DFT results

Within DFT (PBEsol), the (110) surface plane of TiN (7.5 Å slab) is found to have a work function of 3.1 eV. In the lab, TiN (Fm-3m) shows a work function of 4.5 eV. Within DFT (LDA), the (100) surface plane of LaPdGa3 in I-4m2 (8.5 Å slab) is found to have a work function of 3.9 eV. The (110) surface plane of D03 Fe3Ga (8.0 Å slab) was studied in DFT (PBEsol), where its work function equals 4.8 eV. Within DFT (LDA), the (100) surface of WNb in Cmmm (11.2 Å film) is found to have a work function of 4.2 eV.